Calculated properties

PdNi$_3$GeSi$_3$ (space group Pm, #6) was studied in DFT (PBE), where its average DOS within approximately ±0.2 eV of the Fermi level equals 0.335 states/eV per atom.

TaV4Mo (space group F-43m) was studied in DFT (r2SCAN) (remark: doubtful), where its average DOS within approximately ±0.2 eV of the Fermi level equals 0.360 states/eV per atom.

Within WC, rock-salt cadmium(II) telluride (space group Fm-3m, #225) (in the HgTe lattice) is found to have an average DOS within approximately ±0.2 eV of the Fermi level of 0.441 states/eV per atom and an average v$_F$ of 5.815 10⁵ m/s.

ordered Ni$_2$Si$_{0.5}$Ge$_{0.5}$ (space group P-6m2, #187) was studied in RPBE, where its average DOS within approximately ±0.2 eV of the Fermi level equals 0.620 states/eV per atom.